Simulation summary

r2SCAN on HSE06 geometries predicts that a Zn vacancy defect paired with a Cu substitutional on Zn in B4 zinc oxide (charge 0, spin 3/2, about C1 symmetry, nucleus: Zn with 4 O at 1.94 to 2.01 Å, 3.18 Å from the atom with the most spin) (remark: another electronic state than HSE06's; sensitive to the k-mesh) has an eQV_zz/h (⁶⁷Zn) of 10.7 MHz and a site spin magnetisation (Voronoi-cell integration) of 0.018 electrons.
r2SCAN on HSE06 geometries gives a Zn-on-Ga antisite paired with a Zn-on-Ga antisite in monoclinic IGZO (InGaZnO4) [P2/m, No. 10] (Ga and Zn ordered in rows, charge +1, spin 3/2, about Cs symmetry, nucleus: Zn with 4 O at 1.95 to 2.00 Å, part of the defect, 2.52 Å from the atom with the most spin) an eQV_zz/h (⁶⁷Zn) of 6.90 MHz and a site spin magnetisation (Voronoi-cell integration) of 0.029 electrons.